- Ta4AlC3 (P63/mmc): r2SCAN electrons per atom (filled shells, Ta 5d) 3.8, band centre from the Fermi level (filled shells, Ta 5d) -4.17 eV, electrons per atom (filled shells, Al 3p) 2.2, band centre from the Fermi level (filled shells, Al 3p) -3.57 eV, electrons per atom (filled shells, C 2p) 3.3, band centre from the Fermi level (filled shells, C 2p) -4.94 eV
- K<sub>4</sub>AgBr<sub>6</sub> (P4/mnc): r2SCAN+rVV10 electrons per atom (filled shells, K 3p) 6.0, band centre from the valence band top (filled shells, K 3p) -12.43 eV, electrons per atom (filled shells, Ag 4d) 9.7, band centre from the valence band top (filled shells, Ag 4d) -3.18 eV, electrons per atom (filled shells, Br 4p) 5.6, band centre from the valence band top (filled shells, Br 4p) -1.63 eV
- TaSnSb (Fddd): r2SCAN electrons per atom (filled shells, Sb 5s) 1.6, band centre from the Fermi level (filled shells, Sb 5s) -10.03 eV, electrons per atom (filled shells, Sb 5p) 3.3, band centre from the Fermi level (filled shells, Sb 5p) -3.84 eV
- LaNiAuAl<sub>5</sub> (Imm2): r2SCAN electrons per atom (filled shells, La 5d) 2.2, band centre from the Fermi level (filled shells, La 5d) -2.59 eV, electrons per atom (filled shells, La 4f) 0.2, band centre from the Fermi level (filled shells, La 4f) -1.60 eV, electrons per atom (filled shells, Ni 3d) 8.9, band centre from the Fermi level (filled shells, Ni 3d) -2.47 eV
- HfZrFeRu (F-43m): r2SCAN electrons per atom (filled shells, Hf 5d) 3.0, band centre from the Fermi level (filled shells, Hf 5d) -2.49 eV, electrons per atom (filled shells, Zr 4d) 3.0, band centre from the Fermi level (filled shells, Zr 4d) -2.53 eV, electrons per atom (filled shells, Fe 3d) 6.9, band centre from the Fermi level (filled shells, Fe 3d) -1.50 eV
- C16H12FIO2S (P-1): r2SCAN+rVV10 electrons per atom (filled shells, S 3p) 2.7, band centre from the valence band top (filled shells, S 3p) -5.21 eV, electrons per atom (filled shells, I 5p) 5.0, band centre from the valence band top (filled shells, I 5p) -1.58 eV, electrons per atom (filled shells, F 2p) 5.2, band centre from the valence band top (filled shells, F 2p) -6.23 eV
- Eu<sub>2</sub>Pt<sub>3</sub>Si<sub>5</sub> (Ibam): r2SCAN electrons per atom (filled shells, Eu 5d) 2.1, band centre from the Fermi level (filled shells, Eu 5d) -3.64 eV, electrons per atom (filled shells, Eu 4f) 6.7, band centre from the Fermi level (filled shells, Eu 4f) -0.39 eV, electrons per atom (filled shells, Pt 5d) 8.9, band centre from the Fermi level (filled shells, Pt 5d) -4.51 eV
- La<sub>3</sub>Co<sub>2</sub>Ga<sub>9</sub> (Immm): r2SCAN electrons per atom (filled shells, Ga 4s) 1.0, band centre from the Fermi level (filled shells, Ga 4s) -6.65 eV, electrons per atom (filled shells, Ga 4p) 2.1, band centre from the Fermi level (filled shells, Ga 4p) -3.14 eV